When AlH(CH3)Br(ads) on Al3Sc(111) with Al/Sc termination is calculated with rev-vdW-DF2 (remark: some starts fell apart, so it may be short-lived), the ΔZPE of adsorption is 0.01 eV, the sum of net atomic Bader charges over the adsorbate is -0.97 e, the work function change upon adsorption at one adsorbate per 1.16 nm² is 0.00 eV and the highest harmonic wavenumber of the adsorbate is 3026 1/cm.